Computed values

Task: estimate the r²SCAN+U result for Cu6CoMo4O16 (No. 216).
Answer: formation energy per atom -1.28 eV/atom

Q: What does r²SCAN give for SrBi2NiSe5 (No. 62)?
A: The formation energy per atom is -0.79 eV/atom.

Q: What does r²SCAN+rVV10 give for RuTa2O7 (No. 15)?
A: The formation energy per atom is -2.52 eV/atom.

Task: estimate the r²SCAN+rVV10 result for CuGaP (No. 143).
Answer: formation energy per atom -0.26 eV/atom

Task: estimate the r²SCAN result for YNb2Al4 (No. 139).
Answer: formation energy per atom -0.48 eV/atom

Task: estimate the r²SCAN+U result for Na2Cu2F7 (No. 74).
Answer: formation energy per atom -2.23 eV/atom

Q: What does r²SCAN+rVV10 give for K2SiC23N(PF6)F6 (P1)?
A: The formation energy per atom is -1.25 eV/atom.

Q: What does r²SCAN+U give for Ba2FeCrO5 (No. 51)?
A: The formation energy per atom is -2.50 eV/atom.

Task: estimate the r²SCAN+rVV10 result for TiSn3O5 (No. 2).
Answer: formation energy per atom -2.05 eV/atom

Task: estimate the HSEsol result for BaSb2Te4 (No. 14).
Answer: formation energy per atom -0.66 eV/atom

Task: estimate the r²SCAN result for Mn2Au3Si (P21/m).
Answer: formation energy per atom -0.18 eV/atom

Task: estimate the r²SCAN result for Ni2Rh2Zn (No. 139).
Answer: formation energy per atom -0.08 eV/atom

Task: estimate the r²SCAN+rVV10 result for ScCrTaO7 (Fdd2).
Answer: formation energy per atom -2.74 eV/atom

Q: What does r²SCAN give for Ti5NiN (C2/m)?
A: The formation energy per atom is -0.68 eV/atom.

Task: estimate the r²SCAN+U result for lithiomarsturite (LiCa2Mn2Si5O14(OH)).
Answer: formation energy per atom -2.92 eV/atom

Q: What does r²SCAN+rVV10 give for Ru2N2F3 (No. 15)?
A: The formation energy per atom is -1.15 eV/atom.

Task: estimate the r²SCAN result for Pd6BiSe2 (No. 107).
Answer: formation energy per atom -0.23 eV/atom

Q: What does rev-vdW-DF2 give for Cs2TiS3 (Cmcm)?
A: The formation energy per atom is -1.50 eV/atom.

Q: What does r²SCAN give for HfFeZn2 (No. 156)?
A: The formation energy per atom is -0.17 eV/atom.

Q: What does r²SCAN+rVV10 give for ScNiZn3Bi4 (P63/mmc)?
A: The formation energy per atom is -0.06 eV/atom.

Task: estimate the r²SCAN result for Ge2WO5 (No. 5).
Answer: formation energy per atom -1.72 eV/atom

Task: estimate the r²SCAN result for Mg3Pd2In5 (No. 166) (treated as non-magnetic).
Answer: formation energy per atom -0.22 eV/atom

Task: estimate the r²SCAN result for BaCo2SnN2 (P1).
Answer: formation energy per atom -0.14 eV/atom

Q: What does r²SCAN give for TiGe5 (No. 11)?
A: The formation energy per atom is -0.15 eV/atom.

Q: What does r²SCAN+rVV10 give for PtSc2S4 (Cmmm)?
A: The formation energy per atom is -1.56 eV/atom.

Task: estimate the r²SCAN result for Al(IO3)F2 (No. 173).
Answer: formation energy per atom -1.95 eV/atom

Q: What does LAK give for CsRb2Na2SiP3 (No. 64)?
A: The formation energy per atom is -0.53 eV/atom.

Q: What does r²SCAN give for CdZn4Te5 (No. 119)?
A: The formation energy per atom is -0.56 eV/atom.

Task: estimate the r²SCAN result for B2 GdAl.
Answer: formation energy per atom -0.40 eV/atom

Q: What does r²SCAN give for Cs2SrSnI6 (No. 12)?
A: The formation energy per atom is -1.48 eV/atom.

Q: What does r²SCAN give for NiSi9 (No. 194)?
A: The formation energy per atom is 0.20 eV/atom.

Task: estimate the r²SCAN result for PdInF5 (No. 4).
Answer: formation energy per atom -2.17 eV/atom